Simulation summary

hydroxylated (010) surface of β-Ga2O3 with terminal and bridging OH densities of 5.8 and 5.8 nm⁻², respectively, reaction O-H* + Hf(NEtMe)4 → O-Hf(NEtMe)3* + HNEtMe (first ligand exchange), 1.37 nm² cell / r2SCAN+rVV10 / Bader charge of the reacting O atom at the transition state: -1.33 e / Bader charge of the reacting H atom at the transition state: 0.57 e / Bader charge of the reacting Hf atom at the transition state: 2.46 e / Bader charge of the reacting N atom at the transition state: -1.25 e
amorphous SiO2 with 4.1 OH/nm², reaction O-[C3H9Si]* + AlCl3 → O-AlCl2* + [C3H9Si]Cl at a full inhibitor layer of (dimethylamino)trimethylsilane (bound by SiMe3(NMe2) + H* → SiC3H9* + C2H7N; 2.8 per nm²), less one molecule per cell,, 1.45 nm² cell / r2SCAN+rVV10 (remark: one patch of a glass that a learned potential made; the slab has a lower form) / Bader charge of the reacting O atom at the transition state: -1.67 e / Bader charge of the reacting Si atom at the transition state: 2.88 e / Bader charge of the reacting Al atom at the transition state: 2.54 e / Bader charge of the reacting Cl atom at the transition state: -0.78 e
amorphous HfO2 with 6.7 OH/nm², reaction O-[C3H9Si]* + HfCl4 → O-HfCl3* + [C3H9Si]Cl at a full inhibitor layer of (dimethylamino)trimethylsilane (bound by SiMe3(NMe2) + H* → SiC3H9* + C2H7N; 2.5 per nm²), less one molecule per cell,, 1.19 nm² cell / r2SCAN+rVV10 (remark: one patch of a glass that a learned potential made) / Bader charge of the reacting O atom at the transition state: -1.32 e / Bader charge of the reacting Si atom at the transition state: 2.87 e / Bader charge of the reacting Hf atom at the transition state: 2.54 e / Bader charge of the reacting Cl atom at the transition state: -0.72 e
hydroxylated monoclinic ZrO2(-111), with 4.5 bridging OH per nm², reaction [C4H10O3P]H* + Hf(NMe2)4 → [C4H10O3P]Hf(NMe2)3* + HNMe2 (Hf(NMe2)4 = tetrakis(dimethylamido)hafnium) at a full inhibitor layer of butylphosphonic acid (bound by BuPO3H2 + OH* → PC4H10O3* + H2O; 4.5 per nm²), less one molecule per cell,, 1.33 nm² cell / r2SCAN+rVV10 (remark: the reference layer relaxed to a lower form) / Bader charge of the reacting O atom at the transition state: -1.48 e / Bader charge of the reacting H atom at the transition state: 0.59 e / Bader charge of the reacting Hf atom at the transition state: 2.40 e / Bader charge of the reacting N atom at the transition state: -1.26 e
4H-SiC(0001), with one OH on each top Si atom, reaction O-H* + SiMe3(NMe2) → O-SiMe3* + HNMe2 (first ligand exchange), 0.98 nm² cell / r2SCAN+rVV10 (remark: on the hexagonally stacked one of this polytype's two terraces) / Bader charge of the reacting O atom at the transition state: -1.66 e / Bader charge of the reacting H atom at the transition state: 0.45 e / Bader charge of the reacting Si atom at the transition state: 2.98 e / Bader charge of the reacting N atom at the transition state: -1.16 e
amorphous Al2O3 with 7.2 OH/nm², reaction O-[C3H9Si]* + AlMe3 → O-AlMe2* + [C3H9Si]Me (AlMe3 = trimethylaluminium) at a full inhibitor layer of (dimethylamino)trimethylsilane (bound by SiMe3(NMe2) + H* → SiC3H9* + C2H7N; 2.7 per nm²), 1.11 nm² cell / r2SCAN+rVV10 (remark: one patch of a glass that a learned potential made; the slab has a lower form) / Bader charge of the reacting O atom at the transition state: -1.72 e / Bader charge of the reacting Si atom at the transition state: 2.95 e / Bader charge of the reacting Al atom at the transition state: 2.44 e / Bader charge of the reacting C atom at the transition state: -0.74 e
Cu2O(100) model of the Cu native oxide, with 5.6 bridging OH sites per nm², reaction O-H* + MoCl5 → O-MoCl4* + HCl at a full inhibitor layer of bis(dimethylamino)dimethylsilane (bound by SiMe2(NMe2)2 + H* → SiC4H12N* + C2H7N; 1.4 per nm²), less one molecule per cell,, 1.43 nm² cell / r2SCAN+rVV10 / Bader charge of the reacting O atom at the transition state: -1.16 e / Bader charge of the reacting H atom at the transition state: 0.52 e / Bader charge of the reacting Mo atom at the transition state: 1.93 e / Bader charge of the reacting Cl atom at the transition state: -0.61 e
amorphous Ta2O5 with 4.7 OH/nm², reaction RuCpEt(CO)2 → Ru(C5H5)Et(CO)* + CO (RuCpEt(CO)2 = dicarbonyl(cyclopentadienyl)(ethyl)ruthenium), 1.27 nm² cell / r2SCAN+rVV10 (remark: one patch of a glass that a learned potential made; the saddle may be that of another motion; the slab has a lower form) / Bader charge of the reacting O atom at the transition state: -1.23 e / Bader charge of the reacting Ru atom at the transition state: 0.79 e / Bader charge of the reacting C atom at the transition state: 1.16 e
bare Ru(0001), reaction RuO4 → RuO3* + O* at a full inhibitor layer of CF3COOH (bound by CF3COOH → C2O2F3* + ½ H2; 6.3 per nm²), less one molecule per cell,, 1.57 nm² cell / r2SCAN+rVV10 (remark: the inhibitors move aside, over an unknown barrier) / Bader charge of the reacting O atom at the transition state: -0.93 e
hydroxylated wurtzite ZnO(0001) (5.6 bridging OH nm⁻²), reaction OH* + aniline → NHPh* + H2O (surface group's replacement), 1.08 nm² cell / r2SCAN+rVV10 (remark: the polar slab has an unscreened field) / Bader charge of the reacting O atom at the transition state: -1.25 e / Bader charge of the reacting N atom at the transition state: -1.28 e / Bader charge of the reacting H atom at the transition state: 0.58 e
bare Pt(111), reaction [C5H6O2]H* + HfCl4 → [C5H6O2]HfCl3* + HCl at a full inhibitor layer of acetylacetone (enol) (bound by Hacac → C5H7O2* + ½ H2; 2.4 per nm²), 1.67 nm² cell / r2SCAN+rVV10 / Bader charge of the reacting O atom at the transition state: -1.25 e / Bader charge of the reacting H atom at the transition state: 0.47 e / Bader charge of the reacting Hf atom at the transition state: 2.54 e / Bader charge of the reacting Cl atom at the transition state: -0.50 e
bare (101) surface of anatase TiO2, etch step *TiBr2 + HBr(g) → *TiBr2-Br + H (on 1 O) (HBr splitting its H-Br bond; once the site has reacted with 2 HBr), 1.16 nm² cell / r2SCAN+rVV10 (remark: the reference surface relaxed to a lower form; the saddle covers only a later part of the step; the site starts with other ligands than the equation's; charges from the smooth valence density) / Bader charge of the reacting O atom at the transition state: -1.25 e / Bader charge of the reacting Ti atom at the transition state: 2.29 e / Bader charge of the reacting Br atom at the transition state: -0.29 e / Bader charge of the reacting H atom at the transition state: 0.29 e
clean a-InGaZnO4 surface, etch step *GaBr2 + HBr(g) → *GaBr2-Br + H (on 1 Br) (HBr splitting its H-Br bond; once the site has reacted with 2 HBr), at a site with one Ga that starts bonded to O at 1.86, O at 1.96, O at 2.01, O at 2.03 and Br at 2.36 Å, 1.16 nm² cell / r2SCAN+rVV10 (remark: one patch of a glass that a learned potential made; the path only exchanges a proton, and ends with the molecule whole; the reference surface relaxed to a lower form; the site starts with other ligands than the equation's; charges from the smooth valence density) / Bader charge of the reacting O atom at the transition state: -1.19 e / Bader charge of the reacting Ga atom at the transition state: 1.80 e / Bader charge of the reacting Br atom at the transition state: -0.34 e / Bader charge of the reacting H atom at the transition state: 0.27 e
amorphous-like RuO2 layer on Ru(0001) with 3.8 surface OH per nm² (modelling Ru's native oxide), reaction [C2H3O2]* + Ru(tmm)(CO)3 → [C2H3O2]Ru(tmm)(CO)2* + CO (Ru(tmm)(CO)3 = tricarbonyl(trimethylenemethane)ruthenium) at a full inhibitor layer of acetic acid (bound by AcOH + OH* → C2H3O2* + H2O; 3.8 per nm²), 1.57 nm² cell / r2SCAN+rVV10 (remark: an unconfirmed saddle; one patch of a glass that a learned potential made) / Bader charge of the reacting O atom at the transition state: -1.22 e / Bader charge of the reacting Ru atom at the transition state: 0.91 e / Bader charge of the reacting C atom at the transition state: 1.17 e